First-principles data

Calculations on monoclinic zinc tin nitride (ZnSnN2) [#14] with SevenNet-0+D3(BJ) (machine-learned potential) yield a formation energy of -0.03 eV per atom. With SCAN, we obtain for orthorhombic TiNb6Ga [#38] (remark: doubtful: it includes the strain energy of another functional's geometry) a formation energy of -0.12 eV per atom. With DFT-HSE06, we obtain for orthorhombic Mg2ZrTaN4 [#74] (Imma ordered phase, 46% dissimilar pairs) a theoretical band gap of 0.00 eV. Calculations on monoclinic Ba2Ir2Al7Cd [#10] with MACE-MPA-0 (machine-learned potential) yield a lowest optical phonon at the zone centre (negative if imaginary) of 46.45 cm⁻¹. With DFT-PBEsol, we obtain for triclinic SrSbVO5 [#2] (-1% equibiaxial strain in (100)) a volume of 15.2 Å³ per atom. With r2SCAN+D4, we obtain for orthorhombic silver thioaluminate (AgAlS2) [#38] (in the AgAlSe2 lattice) (remark: doubtful: a control may not isolate what it is meant to, or may not be quite as described) a median energy of the optical transitions of 5.956 eV. Calculations on V2Zr2Se7Te [Pm] with rev-vdW-DF2 yield a formation energy of -0.93 eV per atom. With DFT-HSE06, we obtain for orthorhombic Ag2MnGaSe4 [#40] a theoretical band gap of 0.00 eV. Calculations on Zr2VAl3 [R-3m] (spins ferromagnetic) with DFT-HSE06 yield a net magnetic moment of 0.30 μB per atom. Calculations on trigonal V3NbAl2N2 [#156] (under biaxial strain of +3% in the (11-20) plane, other dimensions fixed) with PET-OMat-S (machine-learned potential) yield an energy relative to the unstrained cell of 26.11 meV/atom and a mean in-plane stress, positive in tension of 10.45 GPa. With DFT-PBEsol, we obtain for Hf2N2Se [P63/mmc] a volume of 14.7 Å³ per atom. With MACE-MPA-0 (machine-learned potential), we obtain for cubic NbAu2Zn [#225] a longitudinal speed of sound in a polycrystal of 3.539 km/s, a transverse speed of sound in a polycrystal of 1.167 km/s and an elastic Debye temperature of 152.7 K.